β-Si3N4(0001) with 6.0 NH2 and 6.0 NH per nm², etch step (*N)2(*NH)SiF + HCl(g) + NH3(g) → (*N)2SiClF···*NH2 + NH3(g) (HCl adding across the Si-N back bond (to *NH), with NH3 as the proton's relay), 1.50 nm² cell
functional: r2SCAN+rVV10
remark: a proton is already shared or passed in the adsorbed state
zero-point correction ΔE_ZPE to the adsorption energy of the co-adsorbed reactant pair: 0.25 eV